formula; case; functional; remark; solution energy (taking up bixbyite In2O3 and giving off corundum) [eV per In]; magnitude of the change on doping in the vacuum-level step [eV]
free-standing α-Al2O3(0001) slab (corundum, R-3c) with 7 cation layers; indices on the 4.8×4.8×13.0 Å cell, (2×2) cell, no passivation, 1 substitutional In on Al per 78 Å² supercell, dopants at mid-slab; r²SCAN+rVV10; not checked against measurements; 1.425; 0.21